* bare (010) surface of NiSi (space group Pnma, b < a and b < c), surface Ni atom (bonded to 4 Si, and to Ga of the adsorbate; 0.1 Å above the adsorbate-free surface's top heavy atom) beside reacted GaEt3 (split into C2H5Ga (on Ni) and 2 × C2H5 (on Si)), 0.89 nm⁻² coverage: r2SCAN ΔSCF on r2SCAN+rVV10 geometries (remark: its lab check passed, but had no case like this; the thin slab distorts; the surface is metastable, as it has a lower form; other products may be lower) Ni 2p3/2 binding energy shift relative to the substrate peak -0.42 eV, Ni 2p3/2 core-level shift excluding final-state screening, relative to the same line of the substrate -0.45 eV, relaxation contribution to the Ni 2p3/2 chemical shift with respect to the substrate peak 0.03 eV
* bare Ni(111) surface, surface Ni atom (bonded to 12 Ni; 2.0 Å below the surface's top heavy atom; one of 16 alike): PBEsol ΔSCF on r2SCAN+rVV10 geometries (remark: about the mean of a spin-split line) Ni 2p3/2 binding energy shift relative to the substrate peak -0.05 eV